With ωB97M-V/SMD//B3LYP-D4, we obtain for Ge–Ge bond cleavage in GeH(GeH₃)(SiH₃)-GeH₃ (SiGe cluster model) by H2O in aqueous solution (3 additional explicit water molecules, pure water, direct pathway without an adduct) (remark: this method missed its lab check; a lower path may exist; ωB97M-V's barriers for Ge and SiGe are far above those from measured etch rates) a ΔE‡_elec(gas) contribution to ΔG‡ (25 °C) of 270.5 kJ mol⁻¹, a continuum solvation contribution to the Gibbs energy of activation at 25 °C of -128.3 kJ mol⁻¹, a ΔZPVE term in ΔG‡ (25 °C) of -5.0 kJ mol⁻¹, a thermal enthalpy term in the activation free energy at 25 °C of 5.0 kJ mol⁻¹ and a −TΔS contribution to ΔG‡ at 25 °C of 32.5 kJ mol⁻¹.

Calculations on single Zn atom on freestanding monolayer h-BN with a divacancy with rev-vdW-DF2 on r²SCAN+rVV10 geometries (remark: the same calculation in r2SCAN+rVV10 missed its lab check) yield an E_b at the lowest-energy site, relative to the free atom (positive = bound) of 4.88 eV and a relative energy of the deepest site (zero: adatom on pristine sheet) of -4.76 eV.

Calculations on an O vacancy holding one H in amorphous InGaZnO4 (mean over 6 sites with 1 In + 1 Ga + 1 Zn around the site) with HSE06 (remark: a learned potential made the glass; not checked against measurements; the RPA puts such levels lower in energy; leaves out sites that trap nothing; some of its traps are shallow in r2SCAN, and may ionise in a larger cell) yield an energy separation E_C − E_T for the +1/-1 transition, each charge state having made any downhill hop of -0.78 eV.

Calculations on the gas-phase dissociation InCl2(NC4H8) → InCl(NC4H8) + Cl (ligand: pyrrolidino) with ωB97M-V//ωB97X-D3(BJ) (remark: not checked against measurements) yield a ΔE_diss(0 K) of 3.64 eV.

With PBEsol on HSE06 geometries, we obtain for Nb on Si's site in alpha-quartz SiO2 (P3221) (charge 0, spin 1/2, about C2 symmetry, nucleus: O with 2 Si at 1.61 Å, 4.26 Å from the atom with the most spin, mean of 2 alike) an isotropic hyperfine interaction with the oxygen-17 nucleus of -1.30 MHz, an anisotropic ¹⁷O hyperfine coupling constant b (A∥ = a + 2b) of -0.15 MHz, a ¹⁷O quadrupole coupling constant of -4.77 MHz and a spin density integrated over the atom's Voronoi cell of 0.001 electrons.

Calculations on the hcp Ru(0001) / 3 atomic planes of Ta-terminated WC-type TaN(0001) / hcp Ru(0001) junction (layers given from bottom to top, coincidence supercell of 16:13:16 surface cells, strain ≤ 1.4%, close-packed directions rotated by 14° then 14° from one crystal to the next) with LAK + Landauer transport (remark: the same calculation in r2SCAN missed its lab check on sharp joins of pure metals; an idealized interface; a layer is distorted or partly rebuilt; a lower structure may exist) yield an area-specific resistance of 1.17 fΩ m², a mean electron reflection probability of 66.3 % and an area-normalized Landauer conductance of 0.5678 ×10¹⁵ S/m².

Calculations on interstitial Cu at the 30° Shockley partial in Si (Fd-3m) (Burgers vector 1/6⟨112⟩, line along ⟨110⟩, glide plane (111), core structure: glide set, with its core atoms paired along the line, one defect per 15.4 Å of line) with r²SCAN (remark: this method missed its lab check) yield a binding energy to the dislocation (positive = attractive) at a Fermi level 0.14 eV above the VBM of 0.42 eV and a binding energy to the dislocation (positive = attractive) at a Fermi level 0.73 eV above the VBM of 0.45 eV.

Calculations on subsurface hydrogen occupying an interstitial position in Cu(100) (1.7 H/nm², most stable site at a depth of 2.15–4.3 Å) with rev-vdW-DF2 (remark: this method missed its lab check on pure metals) yield an E_abs = E(host + H) − E(host) − ½ E(H₂, gas) of 0.44 eV and an energy relative to the H adatom of 0.54 eV.